DFT results

1. PtAg₅ (Cmmm): DFT-r2SCAN ħω_p (intraband, unscreened) 6.79 eV, lowest bare plasma energy over all polarisations 6.41 eV, LSPR quality factor −ε′/ε″ (λ = 633 nm) 1.0, solar absorptance α_s (opaque) 26 %, light transmittance τ_v of a 10 nm layer 38 %, width of the energy range where the principal components of Re ε differ in sign 0.00 eV